formula	system	theory	remark	initial-state Zn 1s core-level binding energy shift relative to the Zn average in the defect-free film [eV]	initial-state Zn 1s core-level shift (CLS) from the same atom's binding energy in the pristine structure [eV]
low-density amorphous structure of InGaZnO₄ at 4.75 grams per cubic centimetre	Zn atom (bonded to 4 O; 3.82 Å from the defect) at an O vacancy (charge +2; the missing O was bonded to 1 In and 2 Ga; nearest metals In at 2.0 Å, Ga at 2.7 Å, Ga at 3.0 Å, Ga at 3.2 Å and Ga at 3.7 Å)	r2SCAN	not checked against measurements; a learned potential made the glass; includes a lasting rearrangement of the glass; without the cell's charged background, about 0.2 eV higher per unit of positive charge; with the core hole its sign may differ	-0.56	0.07